baddeleyite-type HfO₂, Lu incorporated on the Hf sublattice complexed with an interstitial Cu atom, charge +1, spin 1/2, about C1 symmetry, nucleus: Hf with 7 O at 2.05 to 2.24 Å and 1 Cu at 2.55 Å, 2.55 Å from the atom with the most spin; r2SCAN on HSE06 geometries (remark: hardly checked against measurements for such a metal; the isotropic part lacks core polarization); A_iso(¹⁷⁷Hf) -6.25 MHz; axial part (A∥ − A_iso)/2 of the ¹⁷⁷Hf hyperfine tensor -0.32 MHz